Simulation summary

CCSD(T)//ωB97X-D3(BJ) gives the gas-phase dissociative ionization e⁻ + GaCpMe → GaMe⁺ + Cp + 2 e⁻ (remark: not checked against measurements) a thermochemical threshold energy at 0 K of 9.13 eV.
ωB97M-V//ωB97X-D3(BJ) predicts that the gas-phase dissociative electron attachment e⁻ + SiF(OEt) → Si(OEt)⁻ + F (remark: not checked against measurements) has a thermochemical threshold energy at 0 K of 6.23 eV.
ωB97M-V//ωB97X-D3(BJ) gives the polar dissociation of an isolated TiH3Cl molecule by electron impact to isomerized TiH2Cl⁺ and H⁻ (remark: not checked against measurements; unsure, as CCSD(T) disagrees) a thermochemical threshold energy at 0 K of 8.85 eV.
PBE0-D3(BJ)//ωB97X-D3(BJ) gives the gas-phase dissociative ionization e⁻ + MoO2(NH2) → MoO2⁺ + NH2 + 2 e⁻ (remark: not checked against measurements) a thermochemical threshold energy at 0 K of 12.81 eV.
B2GP-PLYP-D3(BJ)//ωB97X-D3(BJ) predicts that the gas-phase dissociative ionization e⁻ + VBr → V⁺ + Br + 2 e⁻ (remark: not checked against measurements; includes a large, rough spin-orbit shift) has a thermochemical threshold energy at 0 K of 10.27 eV.
CCSD(T)//ωB97X-D3(BJ) gives the gas-phase dissociative ionization e⁻ + GeO(OH) → Ge(OH)⁺ + O + 2 e⁻ (remark: not checked against measurements) a thermochemical threshold energy at 0 K of 10.99 eV.
PBE0-D3(BJ)//ωB97X-D3(BJ) gives the gas-phase dissociative ionization e⁻ + AlMe(NMe2) → Al(NMe2)⁺ + CH3 + 2 e⁻ (remark: not checked against measurements) a thermochemical threshold energy at 0 K of 9.45 eV.
r2SCAN-D4//ωB97X-D3(BJ) gives the gas-phase dissociative electron attachment e⁻ + Hf(OMe)3(SMe) → Hf(OMe)3⁻ + SMe (remark: not checked against measurements) a thermochemical threshold energy at 0 K of 3.54 eV.
B2GP-PLYP-D3(BJ)//ωB97X-D3(BJ) predicts that the gas-phase ion-pair formation e⁻ + Ir(EtCp) → Ir⁻ + EtCp⁺ + e⁻ (remark: not checked against measurements; a ground state's spin is unsure) has a thermochemical threshold energy at 0 K of 9.45 eV.
PBE0-D3(BJ)//ωB97X-D3(BJ) gives the gas-phase dissociative electron attachment e⁻ + GaMe2(NH3) → GaMe2⁻ + NH3 (remark: not checked against measurements) a thermochemical threshold energy at 0 K of -0.33 eV.
PBE0-D3(BJ)//ωB97X-D3(BJ) gives the gas-phase dissociative ionization e⁻ + NiCpF → NiF⁺ + Cp + 2 e⁻ (remark: not checked against measurements) a thermochemical threshold energy at 0 K of 12.81 eV.
B2GP-PLYP-D3(BJ)//ωB97X-D3(BJ) gives the gas-phase ion-pair formation e⁻ + NsBu2 → CH3CH2CH(CH3)NC(CH3)CH2CH3⁺ + H⁻ + e⁻ (parent molecule: di-sec-butylaminyl radical) (remark: not checked against measurements) a thermochemical threshold energy at 0 K of 8.60 eV.
ωB97M-V//ωB97X-D3(BJ) predicts that the gas-phase ion-pair formation e⁻ + Sb(OH)3 → Sb(OH)2⁺ + OH⁻ + e⁻ (remark: not checked against measurements) has a thermochemical threshold energy at 0 K of 9.52 eV.
B2GP-PLYP-D3(BJ)//ωB97X-D3(BJ) predicts that the polar dissociation of an isolated RuCl2(OH) molecule to RuCl(OH)⁺ and Cl⁻ by electron impact (remark: not checked against measurements; a ground state's spin is unsure) has a thermochemical threshold energy at 0 K of 8.21 eV.
CCSD(T)//ωB97X-D3(BJ) predicts that the gas-phase dissociative electron attachment e⁻ + CoF4 → CoF3⁻ + F (remark: not checked against measurements; a large triples correction) has a thermochemical threshold energy at 0 K of -2.05 eV.
r2SCAN-D4//ωB97X-D3(BJ) predicts that the gas-phase dissociative ionization e⁻ + ZrCl(OEt) → Zr(OEt) + Cl⁺ + 2 e⁻ (remark: not checked against measurements; a ground state's spin is unsure) has a thermochemical threshold energy at 0 K of 18.41 eV.
PBE0-D3(BJ)//ωB97X-D3(BJ) gives the gas-phase dissociative electron attachment e⁻ + AlCl(NMe2)2 → Al(NMe2)2 + Cl⁻ (remark: not checked against measurements) a thermochemical threshold energy at 0 K of 1.60 eV.
CCSD(T)//ωB97X-D3(BJ) predicts that the gas-phase ion-pair formation e⁻ + SiF3Br → SiF2Br⁺ + F⁻ + e⁻ (remark: not checked against measurements) has a thermochemical threshold energy at 0 K of 11.90 eV.
B2GP-PLYP-D3(BJ)//ωB97X-D3(BJ) gives the gas-phase dissociative ionization e⁻ + AlBr3(py) → AlBr2(py) + Br⁺ + 2 e⁻ (py: pyridine) (remark: not checked against measurements) a thermochemical threshold energy at 0 K of 16.25 eV.
ωB97M-V//ωB97X-D3(BJ) gives the gas-phase DEA channel Cu(PF3) + e⁻ → Cu⁻ + PF3 (remark: not checked against measurements) a thermochemical threshold energy at 0 K of -0.84 eV.
B2GP-PLYP-D3(BJ)//ωB97X-D3(BJ) predicts that the gas-phase dissociative ionization e⁻ + InMeCl2 → InCl2⁺ + CH3 + 2 e⁻ (remark: not checked against measurements) has a thermochemical threshold energy at 0 K of 10.74 eV.
B2GP-PLYP-D3(BJ)//ωB97X-D3(BJ) predicts that the polar dissociation of an isolated SiF2(NH3) molecule to SiF(NH3)⁺ and F⁻ by electron impact (remark: not checked against measurements) has a thermochemical threshold energy at 0 K of 9.00 eV.
CCSD(T)//ωB97X-D3(BJ) predicts that the gas-phase dissociative electron attachment e⁻ + GaH2Et → GaHEt⁻ + H (remark: not checked against measurements) has a thermochemical threshold energy at 0 K of 2.31 eV.
PBE0-D3(BJ)//ωB97X-D3(BJ) predicts that the gas-phase ion-pair formation e⁻ + SnCl → Sn⁺ + Cl⁻ + e⁻ (remark: not checked against measurements) has a thermochemical threshold energy at 0 K of 7.52 eV.